DFT results

## decomposition of surface-bound CHCCHC to 2 surface-bound CHC fragments on the Ru(10-11) facet
rev-vdW-DF2 results
remark: not checked against measurements
reaction energy at infinite separation of the adsorbed species: -0.27 eV

## reaction Mo(CH2CHCH2)Cp(CO)2* + H* → Mo(CH2CHCH2)(CO)2* + CpH* on Mo(110)
RPBE//rev-vdW-DF2 results
remark: this method puts whole depositions too far uphill
reaction energy at infinite separation of the adsorbed species: 0.21 eV